Calculated properties

Calculations on a C atom (in C2H8NSi; bonded to 2 H, N and C) of the adsorbed product of the step O-SiH2(NEt2)* → O-SiH2(NHEt)* + CH2=CH2 (earlier: SiH2(NEt2)2 binds at O-H and loses NEt2 as HNEt2) on amorphous SiO2 with a surface OH density of 4.1 nm⁻² (θ = 0.69 nm⁻²) with r²SCAN on r²SCAN+rVV10 geometries (remark: one small patch, and a learned potential made the glass; the surface is metastable, as it has a lower form; the product may have lower forms) yield a ground-state q_Bader(C) of 0.31 e, an atoms-in-molecules (AIM) charge on C with the core vacancy present and its charge counted of -0.77 e and a Bader electrons gained by the adsorbate upon core-hole creation (overestimates the charge transfer) of 0.09.